- amorphous organosilicate dielectric (SiCOH) averaging 0.67 methyl groups per silicon atom (simulated as Si27C18O45H54), one Cl2 molecule, bottleneck of one cell, d(center–nearest atom) = 1.57 Å in the unperturbed host, guest–host d_min = 2.40 Å for Cl···H: PBE0-D3(BJ) on r2SCAN+rVV10 geometries (remark: not checked against measurements; the glass is a bond-switching model; for the intact gas, which may also react with the glass) permeation barrier (highest point on the lowest-barrier path through the glass, relative to the free gas) 0.38 eV, percolation barrier for diffusion through the glass, measured from the deepest site 0.79 eV
- reaction CHNH2* → NH2* + CH* on Ru/Si-terminated CsCl-type RuSi(110): RPBE//rev-vdW-DF2 (remark: not checked against measurements) reaction energy E_rxn, non-interacting separate adsorbates 0.34 eV
- 2×1-reconstructed silicon (100) surface with each dimer capped by one NH2 and one H, every NH2 at the same end along the row, reaction NH2* + aniline → NHPh* + NH3 (surface group's replacement), slab area 1.18 nm² per cell: rev-vdW-DF2//r2SCAN+rVV10 (remark: not checked against measurements) activation energy Ea measured from the adsorbed state 1.30 eV, ΔETS (vs. separated reactants) 0.69 eV, reverse barrier from the adsorbed products 1.26 eV, overall ΔE‡ including the desorption step (greatest rise from any state to any that follows it) 1.30 eV
- the gas-phase dissociative ionization e⁻ + CFBr2 → CBr2⁺ + F + 2 e⁻: CCSD(T)//ωB97X-D3(BJ) (remark: not checked against measurements) thermodynamic threshold (T = 0 K) 12.96 eV
- solid C6H18SSi2 (SMILES C[Si](C)(C)S[Si](C)(C)C), molecular solid crystallizing in C2/c, primitive cell containing 2 formula units: rev-vdW-DF2 dens. 1.089 g/cm3, unique-axis lattice constant 5.631 Å, lowest Γ-point optical phonon wavenumber 34 cm^-1
- amorphous Ga-Zn oxide (Ga:Zn = 5:1), O atom (bonded to 1 Ga and 3 Zn; 2.79 Å from the defect) at interstitial H (charge -1; as H on metal; nearest metals Zn at 1.7 Å, Ga at 1.7 Å, Zn at 3.1 Å, Ga at 3.2 Å and Zn at 3.2 Å): DFT (r2SCAN) (remark: not checked against measurements; a learned potential made the glass; usually not the lowest form at this charge; includes a lasting rearrangement of the glass; without the cell's charged background, about 0.2 eV higher per unit of positive charge; with the core hole its sign may differ) initial-state O 1s binding energy relative to the average for oxygen in the defect-free film -0.53 eV, ΔEB(O 1s, initial state) with respect to the same site in the defect-free cell -0.07 eV
- monoclinic hafnium(IV) oxide (P21/c), Rh on the Hf site, total magnetic moment 2 μB for q = +1 and 1 μB for q = 0: HISS (remark: the spin is unsure; the host also self-traps holes; such values missed their lab check) vertical emission energy for radiative capture of a hole by the defect in charge state 0 0.21 eV, vertical photoionisation energy for hole release from charge state +1 2.05 eV
- amorphous InGaZnO4 of low density (5.24 g/cm³), In atom (neighbours O at 2.01, 2.05 and 2.08 Å; nearest metal In at 3.11 Å; 1.6 Å from the defect) at an O vacancy (charge +1; the missing O was bonded to 3 In and 1 Zn; nearest metals In at 1.6 Å, In at 2.0 Å, In at 2.8 Å, Zn at 2.8 Å and Zn at 3.3 Å): DFT (r2SCAN) (remark: not checked against measurements; a learned potential made the glass; this method's Ga and In couplings were 30 to 70% too small in two measured radicals; the isotropic part lacks core polarization; this form is never the stable one in HSE06) a_iso(¹¹⁵In) 1357 MHz, weakest principal hyperfine coupling to the indium-115 nucleus 1277 MHz, principal value of A(¹¹⁵In) with the second-largest magnitude 1285 MHz, ¹¹⁵In hyperfine interaction along the principal axis of strongest coupling 1509 MHz
- Ga-Zn-O in the amorphous phase (Ga:Zn at. ratio 2:1), Ga atom (neighbours O at 1.78, 1.87 and 1.89 Å; nearest metal Ga at 2.77 Å; 1.82 Å from the defect) with the most spin in its sphere at an O vacancy (charge +1; the missing O was bonded to 2 Ga and 2 Zn; nearest metals Ga at 1.8 Å, Ga at 2.0 Å, Zn at 2.5 Å, Zn at 2.5 Å and Zn at 2.8 Å): DFT (r2SCAN) (remark: a learned potential made the glass; this form is never the stable one in HSE06) l = 0 component of the spin population in the atom's PAW augmentation sphere 0.058 electrons, on-site p spin magnetisation within the PAW radius 0.065 electrons, l = 2 spin population in the atom's PAW augmentation sphere 0.014 electrons
- Al-rich (1 0 0) antiphase boundary with displacement vector 1/2[1 -1 1] in CsCl-type NiAl: DFT (PBEsol) (remark: not checked against measurements) γ_APB, Δμ_Al = 0 relative to elemental Al 0.253 J m⁻²
- gas-phase dissociative electron attachment e⁻ + ZrCp2 → ZrCp⁻ + Cp: ωB97M-V//ωB97X-D3(BJ) (remark: not checked against measurements; spin-contaminated) thermodynamic threshold (T = 0 K) 4.28 eV
- gas-phase addition pathway from OsO4 + H2O to OsO3(OH)2: ωB97X-D3(BJ) molar reaction entropy ΔrS at T = 298 K and p = 1 bar -134.3 J/(mol K), ΣZPE(products) − ΣZPE(reactants) 12.0 kJ mol⁻¹
- amorphous mixed oxide of indium, gallium and zinc in the atomic proportions 1:3:2, Zn atom (neighbours O at 1.94, 1.95, 1.95 and 2.06 Å; nearest metal Ga at 3.10 Å; 2.58 Å from the defect) at interstitial H (charge +1; as a hydroxyl; nearest metals Zn at 2.5 Å, In at 2.5 Å, Ga at 2.5 Å, Zn at 2.6 Å and In at 2.7 Å): HSE06 on r2SCAN geometries (remark: such values missed their lab check; a learned potential made the glass) zinc-67 quadrupolar coupling C_Q 18.7 MHz, asymmetry ηQ of the quadrupole coupling tensor 0.38
- reaction [SnF2(OH)4]²⁻ + HF ⇌ [SnF3(OH)3]²⁻ + H2O in aqueous solution: r2SCAN-D4/SMD//B3LYP-D4 with 12 explicit outer waters (remark: not checked against measurements, and ωB97M-V/SMD's mean absolute error on binding constants is 1.8 log units) log Keq at 25 °C 4.6
- atomic O adsorbed on fluorinated bixbyite Y2O3(111), with 3.1 bridging F per nm², adsorbate loading of 0.52 per nm²: r2SCAN+rVV10 surface deformation energy 0.66 eV, interaction energy of the deformed adsorbate and surface -3.65 eV, nonlocal dispersion component of E_ads -0.10 eV, change in vibrational zero-point energy (ZPE) due to adsorption 0.08 eV, maximum adsorbate vibrational wavenumber (harmonic approximation) 864 cm^-1
- loss of one H atom from adsorbed CHCHCO to the Co(0001) surface, leaving CCHCO* and H*: harmonic transition-state theory on optB88-vdW//rev-vdW-DF2 (remark: the same calculation in rev-vdW-DF2 missed its lab check on barriers) log10 k_fwd (s⁻¹) at 200 °C 8.1, log10 k_fwd (s⁻¹) at 300 °C 9.0, log10 k_fwd (s⁻¹) at 400 °C 9.6, log10 of the reverse rate constant in s⁻¹ at 300 °C, per site at unit coverages 8.9
- gas-phase electron-impact dissociative ionization BH(NH3) + e⁻ → NH3⁺ + BH + 2e⁻: r2SCAN-D4//ωB97X-D3(BJ) (remark: not checked against measurements; a ground state's spin is unsure) thermodynamic threshold (T = 0 K) 11.08 eV
- hafnium in place of an tantalum atom in amorphous TaN, site average: DFT (r2SCAN) (remark: not checked against measurements; a learned potential made the glass; some hops don't start from their lowest state; sites were chosen for an easy hop of the host's atom) binding energy to a neighboring Ta vacancy (positive = attractive) 0.34 eV, migration barrier into a neighboring Ta vacancy 1.05 eV, difference in vacancy-mediated diffusion activation energy from Ta self-diffusion, taken as barrier difference less vacancy binding energy -0.87 eV
- wurtzite AlN (P63mc), H on N's site, charge -1, 1 unpaired electron, H relaxed off the site, like an interstitial beside a vacancy, no free-carrier scattering, 1e20 defects/cm³, averaged over directions: r2SCAN + T-matrix and Boltzmann transport (remark: this method missed its lab check on dopants that give free carriers; the defect's scattering is probably a little low; leaves out scattering by the defect's spin or reorientation; the change in the bonds probably reaches beyond the atoms calculated) lattice thermal conductivity κL at 200 K 141 W/m·K, lattice thermal conductivity κL at 400 K 86.7 W/m·K, lattice thermal conductivity κL at 600 K 65.7 W/m·K
- substrate-free Hf0.5Zr0.5O2 film with a thickness of 8 cation layers, cut parallel to the (111) plane of the polar Pca21 crystal, c-axis polarization, plane-by-plane Hf/Zr alternation, top and bottom each with 4 × (2 F in place of one O) per 45 Å² cell: r2SCAN+rVV10 (remark: not checked against measurements) average Bader charge per cation in cation layer 1 from the P+ surface 2.74 e, average Bader charge per cation in cation layer 2 from the P+ surface 2.68 e, average Bader charge per cation in cation layer 3 from the P+ surface 2.67 e, average Bader charge per cation in cation layer 4 from the P+ surface 2.67 e, average Bader charge per cation in cation layer 5 from the P+ surface 2.67 e, average Bader charge per cation in cation layer 6 from the P+ surface 2.68 e
- the reaction COOH* → CO* + OH* on Rh(211): rev-vdW-DF2 (remark: not checked against measurements) reaction energy E_rxn, non-interacting separate adsorbates -0.97 eV
- low quartz (silicon(IV) oxide), O interstitial, M_tot = 1 μ_B at q = -1, M_tot = 0 μ_B at q = -2, metastable state at q = -2: r2SCAN + one-dimensional multiphonon theory with HSE06 coupling (remark: the carrier changes its orbital on the way; the repulsion is overstated; depends on where the coupling is taken; such values missed their lab check badly, and real capture can be far faster) direct nonradiative multiphonon electron capture cross section at T = 300 K, initial charge state -1 3.2e-19 cm²
- Pca2₁ Hf0.5Zr0.5O2 with 12.5% Fe on cation sites, compensated by vacancies on 3.12% of O sites, cell relaxed to zero stress, single Hf14Zr14Fe4O62 SQS, all units switched together through Pbcm, oxygen penetrating the cation planes: DFT (PBEsol) (remark: the same calculation in r2SCAN+rVV10 missed its lab check; includes an atom's hop to another site; an electronic state is unsure; real films switch at far lower fields) homogeneous-switching coercive field from the path's steepest slope, forward 15.0 MV/cm, intrinsic coercive field from the maximum slope of the switching path, backward 13.0 MV/cm
- gaseous AuI2, name: gold diiodide: B2GP-PLYP-D3(BJ)//ωB97X-D3(BJ) (remark: not checked against measurements; includes a large, rough spin-orbit shift; probably a little low, as the bonds to iodine come out too short) electron affinity (vertical) 3.90 eV, negative-ion vertical detachment energy 4.04 eV